germanium nitride in P31c, No. 159 / PBE (remark: doubtful: it includes the strain energy of another functional's geometry) / formation energy: -0.04 eV atom⁻¹; vs experiment: Ge3N4 (phase not stated): formation enthalpy = -15.7 kcal/mol (298 K)